Calculated properties

dipotassium oxide (Pnma, orthorhombic) by DFT-PBEsol => hole effective mass (harmonic mean over directions) 3.239 m0, Voigt–Reuss–Hill shear modulus 12.78 GPa, Hill Young's modulus E$_{H}$ 32.96 GPa, ν$_{VRH}$ 0.289, v$_{L}$ (polycrystal) 4.046 km/s
Cs$_{2}$RbKI$_{4}$ (Cmmm, orthorhombic) by DFT-PBEsol (remark: doubtful) => hole effective mass (harmonic mean over directions) 1.046 m0
ZnSnSeO$_{6}$ (P312, trigonal) by v2-sregTM (remark: doubtful) => hole effective mass (harmonic mean over directions) 3.646 m0
Te$_{4}$AsP$_{3}$Cl$_{4}$ (P3m1, trigonal) by r²SCAN+D3(BJ) (remark: doubtful: it relaxed to a cell whose proportions differ from the given one's by over 8%) => hole effective mass (harmonic mean over directions) 0.824 m0, highest Γ-point phonon frequency of the simulation cell 336.0 cm-1, energy of mixing ΔE$_{mix}$ (reference states: TeAsCl and TePCl, both in space group P3m1) -2.225 meV per atom
ZnIn$_{4}$P$_{4}$S (R3m, rhombohedral) by DFT (LDA) => hole effective mass (harmonic mean over directions) 0.123 m0
tetragonal BeAg2GeS4 (I-4, tetragonal) by r²SCAN+D3(BJ)-ATM (remark: doubtful) => hole effective mass (harmonic mean over directions) 0.693 m0
BePb3STe3 (R3m) by DFT-PBEsol => hole effective mass (harmonic mean over directions) 0.335 m0, Voigt–Reuss–Hill shear modulus 6.92 GPa, Hill Young's modulus E$_{H}$ 19.44 GPa, elastic tensor component C$_{11}$ 45.25 GPa, elastic tensor component C$_{12}$ 26.69 GPa
YAlCO (R$\bar{3}$m, rhombohedral) by DFT (LDA) => hole effective mass (harmonic mean over directions) 0.408 m0
Al3As2Sb (P31m) by TASK => hole effective mass (harmonic mean over directions) 0.331 m0
Rb2HfCl2Br4 (C2/m) by mTASK (remark: doubtful) => hole effective mass (harmonic mean over directions) 1.519 m0
CsRb$_{4}$AgO$_{2}$Te (P4/mmm, tetragonal) by DFT-r2SCAN (remark: doubtful) => hole effective mass (harmonic mean over directions) 2.260 m0
Sr$_{2}$YBiO$_{6}$ (C2/m, monoclinic) by r²SCAN+D3(BJ) (remark: doubtful) => hole effective mass (harmonic mean over directions) 1.671 m0